Crystal  Space group  Theory  Fermi-level density of states [per eV per atom]
AuCu6Ni  P4/mmm  DFT-r2SCAN  0.27
Al2Cu5Mg  P4/mmm  DFT-r2SCAN  0.24